First-principles data

reactant complex of the gas-phase reaction MoO2(acac)2 + SiH3NHSiH3 → MoO2(N(SiH3)2)(acac) + Hacac, singlet; second reactant: a molecular model of an imide bridge; surface modeled: silicon nitride; Hacac: acetylacetone (enol), acac: acetylacetonate | ωB97X-D3(BJ) | H-O distance (bond that the reaction forms) 2.04 Å | H-O Mayer bond order (bond that the reaction forms) 0.00
adsorbate-free m-ZrO2(-111), ligand transfer O* + COCl2 → O-COCl* + Cl*, which hands Cl to a top Zr atom (originally bonded to 6 O), 1.33 nm² cell | rev-vdW-DF2//r2SCAN+rVV10 (remark: not checked against measurements; a lower path may exist) | activation barrier (from the adsorbed state) 0.18 eV | transition-state energy (relative to the separated reactants) -0.52 eV | reverse barrier 1.98 eV | overall barrier (largest rise from any state to a later one) 0.18 eV
one In atom on free-standing monolayer 1H-MoTe2 with two Te vacancies, one in each face and as close as they can be | RPBE on r2SCAN+rVV10 geometries (remark: not checked against measurements; the top is a crossing of two electronic states; assumes that the spin changes freely; leaving the opening costs more; at its deepest site the atom has taken the place of one Mo, which it pushed off) | barrier to pass through the sheet from its deepest site 0.98 eV
Li-for-Ta substitution in amorphous Ta50N32O18, mean over sites | DFT (r2SCAN) (remark: not checked against measurements; a learned potential made the glass; other atoms move most in some hops; sites were chosen for an easy hop of the host's atom) | barrier to hop into a neighbouring Ta vacancy 0.26 eV
diamond-cubic Ge, bismuth substitutional neighboring a phosphorus substitutional, at the measured lattice, charge +1, spin 1/2, about Cs symmetry, nucleus: Ge with 4 Ge at 2.44 to 2.45 Å, 10.46 Å from the atom with the most spin, mean of 2 alike | r2SCAN on HSE06 geometries (remark: this charge is never the stable one; the isotropic part lacks core polarization) | isotropic ⁷³Ge hyperfine coupling a -11.3 MHz | axial ⁷³Ge hyperfine coupling b (A∥ = a + 2b) -0.43 MHz
Te-doped AlN (P63mc, 2.78% of N sites substituted, 1.3×10²¹ cm⁻³), periodic array of neutral dopants, at the undoped r2SCAN lattice, site symmetry m, no spin-orbit coupling | TASK on r2SCAN geometries (remark: not checked against measurements; the valence band edge is ill-defined) | calculated mean energy of the lowest majority-spin impurity band in the gap (above the valence band edge) 0.59 eV | calculated bottom of the lowest majority-spin impurity band in the gap (above the valence band edge) 0.20 eV | calculated top of the lowest majority-spin impurity band in the gap (above the valence band edge) 1.04 eV | filling of the lowest majority-spin impurity band in the gap 100 % | share on Te of the lowest majority-spin impurity band in the gap 41 % | share on Te's neighbors of the lowest majority-spin impurity band in the gap 7 %
amorphous SiO2 with a surface OH density of 4.1 nm⁻², band of the scissor of CH2 bonded to two C (mixed with the antisymmetric deformation of CH3 bonded to C; one mode per cell) at the reacting site before the step O-H* + O-Si(nPr)Cl2* → (O)2Si(nPr)Cl* + HCl (earlier: Si(nPr)Cl3 binds at O-H and loses Cl as HCl), 1.5 nm² cell | DFT (PBEsol) (remark: not checked against measurements; one small patch, and a learned potential made the glass) | infrared intensity (per cell, field normal to the surface) 0.0 km/mol
amorphous indium gallium zinc oxide with an atomic ratio of In:Ga:Zn = 1:2:1, O atom (bonded to 2 In, 1 Ga and 1 Zn; 3.98 Å from the defect) at interstitial H (charge +1; as a hydroxyl; nearest metals Zn at 2.3 Å, In at 2.4 Å, Ga at 2.6 Å, In at 2.6 Å and Ga at 2.8 Å) | LAK on r2SCAN geometries (remark: such values missed their lab check; a learned potential made the glass; the sign means little, as η is near 1) | quadrupole coupling C_Q of ¹⁷O -2.65 MHz
reaction (CH3)2NNH2* → N(CH3)2* + NH2* on Ru(0001) precovered with 1.3 cod per nm², 1.59 nm² cell, cod: 1,5-cyclooctadiene | RPBE//rev-vdW-DF2 (remark: any barrier to entering the layer is left out) | energy of the transition state relative to the gas-phase reactant 0.23 eV
gaseous S(NHMe)(NEtMe), name: (ethylmethylamido)(methylamido)sulfur | ωB97M-V//ωB97X-D3(BJ) | change in the cation's energy on relaxing from the neutral's geometry -1.13 eV
rutile SnO2 (P42/mnm), Ga on Sn's site next to Sb on Sn's site, charge +1, spin 1/2, about Cs symmetry, nucleus: O with 1 Ga at 1.99 Å and 2 Sn at 2.07 Å, 2.8 Å from the atom with the most spin, mean of 2 alike | r2SCAN on HSE06 geometries (remark: in a test radical the isotropic part was over 25% off the all-electron value) | isotropic ¹⁷O hyperfine coupling a -5.88 MHz | axial ¹⁷O hyperfine coupling b (A∥ = a + 2b) -8.33 MHz
amorphous indium gallium zinc oxide with an atomic ratio of In:Ga:Zn = 4:2:3, In atom (bonded to 5 O; 2.83 Å from the defect) at interstitial H (charge -1; as a hydroxyl; nearest metals Zn at 2.4 Å, In at 2.7 Å, In at 2.8 Å, In at 2.8 Å and Ga at 3.4 Å) | LAK on r2SCAN geometries (remark: such values missed their lab check, which had only other elements; a learned potential made the glass; it may ionize in a larger cell; metals trap two of the electrons, and in HSE06 such forms are almost never as stable as charge +1; includes a lasting rearrangement of the glass; the sign means little, as η is near 1) | quadrupole coupling C_Q of ¹¹⁵In 111 MHz
4H-SiC (P6_3mc, #186), molybdenum on the silicon site, 4H polytype, charge -1, spin 3/2, on the quasi-cubic site of Si, about Cs symmetry, nucleus: Si with 4 C at 1.85 to 1.89 Å, 3.11 Å from the atom with the most spin, mean of 2 alike | hybrid DFT (HSE06) (remark: the isotropic part lacks core polarization) | principal ²⁹Si hyperfine value (smallest in size) -25.3 MHz | principal ²⁹Si hyperfine value (middle in size) -25.6 MHz | principal ²⁹Si hyperfine value (largest in size) -28.6 MHz
Si–Si bond cleavage in the silicon cluster model SiH(OH)2-SiH3 by OH⁻ in the presence of N(CH3)4⁺ in aqueous solution, 3 further explicit waters, etchant at 1 mol/L, its parts already together, associative path | ωB97M-V/C-PCM//B3LYP-D4 (remark: this method missed its lab check; rough, as its top isn't a saddle) | Gibbs energy barrier at 25 °C (largest rise from the reactants or any minimum reached first) 48.4 kJ/mol | log10 of the Eyring rate per bond in s⁻¹ (25 °C, 1 mol/L of preassociated etchant) 4.3
CH3C(O)CC(CH3)O(ads) → CH3CCC(CH3)O(ads) + O(ads) over O-precovered (5.9 per nm²) Al/Rh-terminated RhAl(110), 1.01 nm² cell | harmonic transition-state theory on RPBE//rev-vdW-DF2 (remark: the surface itself rearranges) | log10 of the forward rate constant in s⁻¹ (200 °C) 2.1 | log10 of the forward rate constant in s⁻¹ (300 °C) 3.9 | log10 of the forward rate constant in s⁻¹ (400 °C) 5.2 | log10 of the backward rate constant in s⁻¹ (300 °C, per site at unit coverages) 2.9
Si vacancy near the SiO2/relaxed Si0.5Ge0.5(001) interface, 0.8 Å into the Si0.5Ge0.5 from interface 2, at a site bonded to 1 Ge + 2 O + 1 Si, Fermi level at the VBM of Si0.5Ge0.5, against Si | hybrid DFT (HSE06) (remark: one site in one model; includes a wider rearrangement of the stack; not checked against measurements) | formation energy (charge +2) 3.21 eV | formation energy (charge +1) 2.91 eV
amorphous In-Ga-O with In:Ga = 1:2, O atom (neighbours Ga at 1.83 Å (which has 4 O), Ga at 1.89 Å (4 O), Ga at 1.99 Å (5 O); 2.67 Å from the defect) at interstitial H (charge -1; as H on metal; nearest metals In at 1.8 Å, Ga at 1.9 Å, Ga at 2.6 Å, In at 2.7 Å and Ga at 3.2 Å) | DFT (r2SCAN) (remark: not checked against measurements; a learned potential made the glass; usually not the lowest form at this charge; without the cell's charged background, about 0.2 eV higher per unit of positive charge; with the core hole its sign may differ) | initial-state O 1s binding-energy shift (relative to its element's mean in the defect-free film) 0.27 eV | initial-state O 1s binding-energy shift (relative to the same atom without the defect) -0.48 eV
gas-phase ion-pair formation e⁻ + MnCp(CO)2(PF3) → MnCp(CO)(PF3)⁻ + CO⁺ + e⁻ | ωB97M-V//ωB97X-D3(BJ) (remark: not checked against measurements; the double hybrid and the other functionals disagree) | thermochemical threshold energy at 0 K 14.65 eV
NH2/H-terminated AlN(10-10) (one NH2 on each surface Al, one H on each surface N), band of the wag of NH2 bonded to Al (mixed with the rock of NH2 bonded to Al; the higher in wavenumber of 2 such; one mode per cell) at the reacting site after the step N-H* + HfCl4 → N-HfCl3* + HCl, 0.9 nm² cell | r2SCAN+rVV10 (remark: noisy force constants; the product may have lower forms) | share of the named motion in the band 60 %
reaction TaCp(NH)(CO)2* → TaCp(CO)2* + NH* on N-terminated ε-TaN(10-11) | rev-vdW-DF2 (remark: this method missed its lab check; the barrier may be far too high, as the path may not begin at the reactant's lowest pose; only an estimate, as no saddle converged) | activation barrier from the adsorbed reactant 0.69 eV
transition state 1 of the Si(NHSiH3)2(NH2)-NHSiH3 + H2PO4⁻ reaction in water (Si-N cleavage, silicon nitride cluster model), 3 further explicit waters, etchant at 1 mol/L, associative path; at this point: Si-O forms | B3LYP-D4/C-PCM | Si-N distance (bond to the leaving group) 1.749 Å | magnitude of the imaginary frequency 56 cm-1 | Si-O distance (forming bond) 2.407 Å | angle between the forming bond and the bond to the leaving group 177 degrees
ZnS (F-43m, #216), chlorine on the sulfur site at the undissociated screw dislocation, Burgers vector 1/2⟨110⟩, line along ⟨110⟩, core structure: shuffle set, in the middle of a six-membered ring, one defect per 15.2 Å of line | HSE06 on r2SCAN geometries (remark: not checked against measurements) | most stable charge state (at the core, Fermi level at mid-gap) 1 e | most stable charge state (in the bulk, Fermi level at mid-gap) 1 e | transition level above the bulk valence band (+1/-1, at the core) 2.84 eV
SiON wet-etch step in which HF cleaves the Si-O bond of the model cluster Si(NHSiH3)(OSiH3)(OH)-OSiH3 in water, 3 further explicit waters, etchant at 1 mol/L, associative path | PBE0-D3(BJ)/SMD//B3LYP-D4 (remark: this method missed its lab check) | Gibbs energy of the reactant complex relative to the separated reactants (25 °C) 16.2 kJ/mol
SiGe cluster model Ge(SiH3)2(OH)-H undergoing Ge-H oxidation by H2O2 in water, 3 further explicit waters, etchant at 1 mol/L, multistep oxidation | ωB97M-V/SMD//B3LYP-D4 (remark: this method missed its lab check; probably too high, as this functional overestimates saddles with a long O-O bond; ωB97M-V's barriers for Ge and SiGe are far above those from measured etch rates) | gas-phase electronic part of the Gibbs energy barrier at 25 °C 74.3 kJ/mol | continuum solvation part of the Gibbs energy barrier at 25 °C 33.4 kJ/mol | zero-point part of the Gibbs energy barrier at 25 °C -3.3 kJ/mol | thermal enthalpy part of the Gibbs energy barrier at 25 °C 2.4 kJ/mol | entropic (-TΔS) part of the Gibbs energy barrier at 25 °C 44.8 kJ/mol
amorphous indium gallium zinc oxide with an atomic ratio of In:Ga:Zn = 1:1:2, O atom (bonded to 3 In and 1 Zn; 3.51 Å from the defect) at interstitial H (charge +1; as a hydroxyl; nearest metals Ga at 2.5 Å, In at 2.6 Å, In at 2.7 Å, Ga at 2.9 Å and Zn at 3.0 Å) | LAK on r2SCAN geometries (remark: such values missed their lab check; a learned potential made the glass) | quadrupole coupling C_Q of ¹⁷O -2.20 MHz
gaseous Si(GeH3)(OMe)3, name: (germyl)trimethoxysilane | binary-encounter-Bethe (BEB) theory on G0W0 levels//ωB97X-D3(BJ) (remark: not checked against measurements) | total electron-impact ionization cross section at 10 eV 0.00544 Å² | total electron-impact ionization cross section at 12 eV 0.429 Å² | total electron-impact ionization cross section at 15 eV 2.64 Å² | total electron-impact ionization cross section at 20 eV 7.29 Å² | total electron-impact ionization cross section at 30 eV 14.3 Å² | total electron-impact ionization cross section at 50 eV 20.2 Å²
zinc blende GaN co-doped with 2.08% Li and 4.17% Hf on the cation sites, stress-free, one quasi-random Ga45Hf2LiN48 cell | HSE06 on r2SCAN+rVV10 geometries (remark: not checked against measurements) | highest filled level relative to the wurtzite phase's (aligned at the anions) -0.04 eV | lowest empty level relative to the wurtzite phase's (aligned at the anions) -0.20 eV
lone Co adatom on the Ru-alloyed Cu(100) surface, with Ru in 25% of top-layer sites | transition-state theory on PBEsol (remark: not checked against measurements; the added element's arrangement is assumed; the prefactor is assumed, and may be tenfold off) | rate per path of exchange with a surface atom (25 °C) 0.20 s⁻¹ | rate per path of exchange with a surface atom (100 °C) 97 s⁻¹ | rate per path of exchange with a surface atom (250 °C) 110000 s⁻¹ | rate per path of exchange with a surface atom (400 °C) 5.6e+06 s⁻¹
InF3···H2O2 precursor complex on the gas-phase protolysis pathway to In(OOH)F2 + HF, singlet | ωB97X-D3(BJ) | H-F distance (bond that the reaction forms) 1.75 Å | H-F Mayer bond order (bond that the reaction forms) 0.08
nucleophilic cleavage of the Si–Br bond in Si(SiH3)3–Br (a cluster model for Si following a halogen etch) by the F⁻ anion in aqueous media, 3 further explicit waters, etchant at 1 mol/L, associative path | ωB97M-V/SMD//B3LYP-D4 (remark: this method missed its lab check; rough, as its top isn't a saddle) | Gibbs energy barrier at 25 °C (largest rise from the reactants or any minimum reached first) 35.6 kJ/mol | log10 of the Eyring rate per bond in s⁻¹ (25 °C, 1 mol/L of etchant) 6.6 | log10 of the second-order Eyring rate constant per bond in L mol⁻¹ s⁻¹ (25 °C, dilute limit) 6.6
W (Im-3m, #229), freestanding 1.12 nm thick membrane with (110) surface orientation, made, 5 atomic layers, with 7 Cl atoms/nm² adsorbed in an ordered layer on the top face, 300 K, current along [1-1-1] | PBEsol on rescaled r2SCAN geometries (remark: not checked against measurements; the adsorbed atoms are so close that they probably repel and overlap) | ballistic conductance per width (Fermi level shifted by -0.2 eV) 13.4 G₀/nm | ballistic conductance per width (Fermi level shifted by -0.1 eV) 13.4 G₀/nm | ballistic conductance per width (Fermi level shifted by +0.1 eV) 13.1 G₀/nm | ballistic conductance per width (Fermi level shifted by +0.2 eV) 14.9 G₀/nm
Si-I, selenium substitutional neighboring an interstitial fluorine atom, charge 0, spin 1/2, about Cs symmetry, nucleus: Si with 1 F at 1.62 Å and 3 Si at 2.32 to 2.33 Å, 4.44 Å from the atom with the most spin | hybrid DFT (HSE06) (remark: probably depends on the cell's size; sensitive to the k-mesh; the isotropic part lacks core polarization) | principal ²⁹Si hyperfine value (smallest in size) -14.9 MHz | principal ²⁹Si hyperfine value (middle in size) -14.9 MHz | principal ²⁹Si hyperfine value (largest in size) -18.8 MHz